TiO2 in the anatase structure, (112) epilayer with -1% biaxial strain, sp. gr. C2/c | DFT-PBEsol (remark: not checked against measurements) | strain energy relative to the stress-free cell: 4.8 meV per formula unit | mean in-plane stress (positive if tensile): -2.3 GPa
rutile TiO2 with 2 Al for Ti and 1 O vacancy in 16 formula units, lowest arrangement found, (101) film at -2% biaxial strain, space group P1 | r²SCAN+rVV10 (remark: not checked against measurements; the rutile cell can't hold a distortion that may lower it; for one orientation of the dopants) | strain energy relative to the stress-free cell: 28.0 meV per formula unit | mean in-plane stress (positive if tensile): -7.6 GPa
CaZrO3 (perovskite), (001) epilayer with -3% biaxial strain, sp. gr. P21/m | r²SCAN+rVV10 (remark: not checked against measurements) | strain energy relative to the stress-free cell: 121.6 meV per formula unit | mean in-plane stress (positive if tensile): -10.4 GPa
(La, Al) co-substituted perovskite SrTiO3 (1 La on Sr sites and 1 Al on Ti sites per 4 formula units), film orientation: (001), biaxial strain: +1%, space group: P1, configuration: lowest in energy found | DFT (LDA) (remark: not checked against measurements; for one orientation of the dopants) | strain energy relative to the stress-free cell: 20.2 meV per formula unit | mean in-plane stress (positive if tensile): 3.8 GPa
Ruddlesden-Popper phase Ca3Zr2O7, (001) film at 0% biaxial strain, space group Cmc21 | DFT (LDA) (remark: not checked against measurements) | strain energy relative to the stress-free cell: 36.1 meV per formula unit | mean in-plane stress (positive if tensile): -0.2 GPa
rutile TiO2, (101) film strained by 25% of its lattice mismatch with MoO2, P1 phase | DFT-PBEsol (remark: not checked against measurements; its symmetry isn't settled) | strain energy relative to the stress-free cell: 6.0 meV per formula unit | mean in-plane stress (positive if tensile): 3.0 GPa | strain imposed on the film's plane through the basal lattice constant (positive if tensile): 1.37 % | strain imposed on the film's plane through lattice constant c (positive if tensile): -1.41 %
perovskite KNbO3, (001) film at +3% biaxial strain, space group Amm2 | DFT (LDA) (remark: not checked against measurements) | strain energy relative to the stress-free cell: 70.5 meV per formula unit | mean in-plane stress (positive if tensile): 5.7 GPa
rutile TiO2, C2/m phase under (111) epitaxial strain to match RhO2 | DFT-PBEsol (remark: not checked against measurements; its symmetry isn't settled) | strain energy relative to the stress-free cell: 27.9 meV per formula unit | mean in-plane stress (positive if tensile): -5.1 GPa | strain imposed on the film's plane through the basal lattice constant (positive if tensile): -2.74 % | strain imposed on the film's plane through lattice constant c (positive if tensile): 4.78 %